{"formula": "Si-substituted cubic BN (F-43m) ([Si] = 1.3×10²¹ cm⁻³, 1.56% of B sites)", "case": "periodically repeated neutral impurity with -43m point symmetry, at the pure host's r2SCAN lattice constants", "xc": "r2SCAN meta-GGA", "remark": "not checked against measurements", "mean NN distance dNN of Si [Å]": 1.681, "displacement Δr of Si relative to the host lattice site [Å]": 0.00, "mean undoped-host bond length at the substitution site [Å]": 1.563}